DFT results

monoclinic HfFe2Br10 [P2/c, No. 13] by r2SCAN+rVV10 => energy of formation -1.02 eV per atom
orthorhombic Ru2NiZrB2 [Cmmm, No. 65] by r2SCAN => density 8.74 g/cm³, cohesive energy 6.45 eV/atom, states at Fermi level 0.433 per eV per atom
Cs2Rb2SeS3 [Pmm2] by r2SCAN => volume 41.8 Å³ per atom
CeCo2Ni3 [Cmmm] by r2SCAN => energy of formation -0.14 eV per atom
monoclinic Cr2TlKSe4 [P2/m, No. 10] by r2SCAN fit to orders, Monte Carlo => Curie temperature by the fit to orders 137 K
hexagonal Hg2K [P6222, No. 180], ISPIN = 1 by r2SCAN => density 7.69 g/cm³, cohesive energy 0.81 eV/atom, states at Fermi level 0.64 per eV per atom [lab value: Hg2K (α, Hg2K type, orthorhombic, Imma): density = 7.95 g/cm³]
monoclinic MnKHO [Cc, No. 9] by r2SCAN+rVV10 => net moment 0.00 μB per atom
Rb6Ag2OS [Fm-3m] by HSE06 => energy of formation -0.51 eV per atom